Calculated properties

Calculations on the reaction Ru(dmpd)* + H2 → RuH* + Hdmpd on amorphous SiO2 with 4.1 OH per nm², carrying the product of O-H* + Ru(dmpd)2 → O-Ru(dmpd)* + Hdmpd (1.45 nm² cell, gas at 10 Pa) with transition-state theory on ωB97M-V//r2SCAN+rVV10 (remark: not checked against measurements; one patch of a glass that a learned potential made; the precursor's own reaction is doubtful; the slab has a lower form) yield a kB T² d ln k_des/dT for the gaseous product at 250 °C of 2.34 eV and a lg(k_des/s⁻¹) for gaseous product desorption, T = 250 °C of -1.9.
Calculations on the reaction C7H5O2* + H* → PhCOOH at a full inhibitor layer of benzoic acid (bound by PhCOOH + NH2* → C7H5O2* + NH3; 4.3 per nm²) on NH₂/NH-terminated amorphous Si₃N₄ (4.3 NH₂/nm², 4.3 NH/nm²) (1.16 nm² cell) with transition-state theory on optB88-vdW//r2SCAN+rVV10 (remark: r2SCAN+rVV10 missed its lab check on layers' densities and losses; its edge-sharing tetrahedra may be unusually reactive; one patch of a glass that a learned potential made; other bonds change too; the slab has a lower form) yield a kB T² d ln k_des/dT for the gaseous product at 250 °C of 1.22 eV and a lg(k_des/s⁻¹) for gaseous product desorption, T = 250 °C of 6.2.